Simulation summary

BaF₆Ni (R3̄m) / DFT-PBEsol / hole mass (harmonic mean over directions): 4.935 m_e
C₃Si₅ (P4̄m2), P = 6 GPa / N12 / volume: 10.8 Å³/atom
C₄Nb₂SiZr (R3m) / DFT-PBEsol / density of states within about 0.2 eV of the Fermi level: 0.213 states/eV per atom
Mn5B2Ga (I4/mcm) / PBEsol+DMFT / calculated band gap: 0.00 eV
ZrSiGe2 (Pmm2) / DFT-PBEsol / lowest optical phonon at the zone centre (negative if imaginary): -112.9 cm⁻¹
As₂B₅N₃ (Cm), +2% isotropic strain within the (001) plane / GFN1-xTB (tight binding) / volume: 8.9 Å³/atom
Pb3HgSTe3 (R3m) / DFT-HSE06 / calculated smallest direct gap: 0.991 eV
IrO₆Ru₂ (P3̄m1) / rMS-RPBEl / volume: 9.6 Å³/atom
C₂₀H₁₇N₃O₃ (P1), P = 2 GPa / HSE06+D3 / longest distance from H to its first shell of neighbours: 1.092 Å / change in volume: -10.93 %
Cd3Zn5Te8 (R3m) / DFT-PBEsol / volume: 30.2 Å³/atom
Ag₂Se₃ (Immm) / DFT-HSE06 / density of states within about 0.2 eV of the Fermi level: 0.205 states/eV per atom
Sc3AlO (Pm-3m) / DFT (LDA) / density of states within about 0.2 eV of the Fermi level: 0.589 states/eV per atom / shear modulus (Hill average): 77.52 GPa / Young's modulus (Hill average): 190.4 GPa / elastic constant C11: 219.6 GPa / elastic constant C12: 65.18 GPa / elastic constant C44: 77.75 GPa
C₆N₄ (Pm3̄m) / r2SCAN+D3(BJ) / calculated smallest direct gap: 3.576 eV
C₅FeO₅ (C2/c), +2% isotropic strain within the (001) plane / r2SCAN+rVV10 / calculated band gap: 3.84 eV
Ag₂As₂S₇ (C2/m) / DFT-r2SCAN / energy of formation: 0.18 eV/atom
Rb2Ag2SnSe4 (C222) / DFT-HSE06 / calculated band gap: 1.85 eV